Compound & System & Theory & Remark & Result \\
\hline
+2 charge state of a peroxide created by self-trapping of holes in a-In-Ga-O (In-to-Ga ratio of 2 to 1) & E$_{F}$ at the conduction band minimum, pristine-film reference, on atoms within a few Å of an O site with states at the VBM (original first shell: 1 Ga at 1.94 Å, 2 In at 2.14 and 2.14 Å) & r²SCAN & a learned potential made the glass; not checked against measurements, and a related check on crystals missed; one site in one model & formation energy in charge state +2 2.17 eV \\
interstitial oxygen in amorphous indium gallium zinc oxide (In:Ga:Zn = 10:1:1) & site where it relaxes to a peroxide ion in the 0 charge state, one O coordinated to In at 2.09 and 2.24 Å, the other to Zn at 2.06 Å and In at 2.14 Å, Fermi level at the CBM, relative to ½O$_{2}$ & HSE06 & a learned potential made the glass; not checked against measurements, and a related check on crystals missed; one site in one model & formation energy in charge state 0 0.81 eV; formation energy in charge state -2 -0.70 eV \\
CoOCp adsorbed on Co(0001) & - & rev-vdW-DF2 & this method missed its lab check & formation energy w.r.t. Co(s) + CH$_{4}$(g) + H$_{2}$O(g) + H$_{2}$(g) 4.80 eV \\
CH$_{2}$C(O)NC(ads) on Ru(10$\bar{1}$5) & - & RPBE//rev-vdW-DF2 & the same calculation in rev-vdW-DF2 missed its lab check & E$_{f}$ (vs. CH$_{4}$(g), NH$_{3}$(g), H$_{2}$O(g), H$_{2}$(g)) 4.62 eV \\